Computed values

[MACE-MPA-0 (machine-learned potential)] Nb₂HfO₆ (P3̄m1): C44 = 125.8 GPa
[PET-OMat-S (machine-learned potential)] CoRuSi₂ (P4/mmm): C44 = 87.90 GPa, Poisson's ratio (Hill) = 0.319, polycrystalline longitudinal elastic wave velocity vl = 6.729 km/s, polycrystalline shear wave velocity = 3.472 km/s, Debye temperature ΘD from the average sound velocity = 508.8 K
[PET-OMat-S (machine-learned potential)] PbBeS₂ (P4/mmm): C44 = 24.93 GPa, Poisson's ratio (Hill) = 0.274, polycrystalline longitudinal elastic wave velocity vl = 4.371 km/s, polycrystalline shear wave velocity = 2.439 km/s, Debye temperature ΘD from the average sound velocity = 292.6 K
[GGA-PBEsol] In2GaAlO4 (P-3m1) (remark: doubtful: the k-mesh, or the interpolation on it, may be too coarse): C44 = 51.39 GPa, Poisson's ratio (Hill) = 0.265, polycrystalline longitudinal elastic wave velocity vl = 6.342 km/s, polycrystalline shear wave velocity = 3.587 km/s, Debye temperature ΘD from the average sound velocity = 515.9 K
[r2SCAN meta-GGA] iron (Fm3̄m) (remark: doubtful): C44 = 275.6 GPa, Poisson's ratio (Hill) = 0.251, polycrystalline longitudinal elastic wave velocity vl = 7.831 km/s, polycrystalline shear wave velocity = 4.517 km/s, Debye temperature ΘD from the average sound velocity = 694.9 K; vs measured: Fe (Im-3m): Poisson's ratio = 0.28 (welded), longitudinal speed of sound = 5920 m/s (acoustic wave velocities), transverse speed of sound = 3240 m/s (298 K, Armco iron); Fe (phase not stated): Debye temperature = 477 K (from elastic constants, 0 K limit)
[PET-OMAD-S (machine-learned potential)] Ta₃Al₃N₈ (R3̄m): C44 = 92.93 GPa
[PET-OMAD-S (machine-learned potential)] Al4AsPN2 (P-42m): C44 = 72.55 GPa, Poisson's ratio (Hill) = 0.262, empirically estimated Vickers hardness = 9.895 GPa, polycrystalline longitudinal elastic wave velocity vl = 7.848 km/s, polycrystalline shear wave velocity = 4.459 km/s, Debye temperature ΘD from the average sound velocity = 595.4 K
[PET-OMAD-S (machine-learned potential)] Na3As (P63/mmc): C44 = 10.24 GPa, Poisson's ratio (Hill) = 0.244, polycrystalline longitudinal elastic wave velocity vl = 4.135 km/s, polycrystalline shear wave velocity = 2.407 km/s, Debye temperature ΘD from the average sound velocity = 272.3 K